Formula; Symmetry; System; Theory; Remark; Volume [A^3/atom]
copper antimony ditelluride (CuSbTe2); Amm2, no. 38; -; mBEEF; -; 24.3
MnAg2Ga; P4/mmm, no. 123; -; PET-OMat-S (machine-learned potential); -; 16.5
Ti2V2C3; R3m, no. 160; under an applied pressure of 3 GPa; GFN1-xTB (tight binding); -; 9.8
Co5Al3; P3m1, no. 156; -; DFT-r2SCAN; doubtful; 12.1
Ca4Zn2N2AsP; Pm, no. 6; -; DFT-HSE06; -; 19.4
Mn3Pd4In; I4/mmm; at 2 GPa; PET-OMat-S (machine-learned potential); not the ground state; 15.5
BaZrPbO5; C2/c; +0.5% biaxial strain in the (100) plane; DFT-r2SCAN; -; 16.9
Pu2Co; P-62m, no. 189; -; DFT-r2SCAN; doubtful: it relaxed to a cell whose proportions differ from the given one's by over 8%; 22.0
BaGeAs2O8; C2/m, no. 12; -; DFT-r2SCAN; -; 14.0
BaLa5S8; I-4, no. 82; -; DFT-HSE06; -; 24.4
Ag5FCl4; I4/mmm, no. 139; under biaxial strain of +1.2% in the (001) plane; DFT-PBEsol; -; 20.6
Al2SnTe; I-42d, no. 122; -; DFT-r2SCAN; -; 30.3
GaB2N2P; P3m1, no. 156; -; DFT-PBEsol; -; 9.7
ordered Sn0.25Ge0.5Si0.25O2; P-4, no. 81; -; DFT-r2SCAN; -; 16.8
Sr2LiAgIn4Si2; Amm2, no. 38; -; DFT-r2SCAN; -; 24.1
Cu4In3Sn3; P3m1, no. 156; -; DFT-r2SCAN; -; 20.1
lanthanum oxyorthosilicate (La2SiO5); C2/c, no. 15; -; DFT-PBEsol; -; 16.1
HfRhP; Pnma, no. 62; under biaxial strain of +3% in the (001) plane; DFT-HSE06; -; 15.4
ordered Sr2NBr0.5I0.5; R-3m, no. 166; -; MACE-MPA-0 (machine-learned potential); -; 26.1
delafossite-type CuNbN2; -; -; DFT (LDA); -; 11.9
1T-hafnium disulfide; -; -; vdW-DF-C09; -; 21.4
Sc5RhZn4; P4/mmm, no. 123; -; DFT-PBEsol; -; 17.6
Ti3N2O; C2/m, no. 12; -; r²SCAN+D3(BJ)-ATM; -; 9.5
ScHf2In3; Cmmm, no. 65; -; DFT-r2SCAN; -; 21.6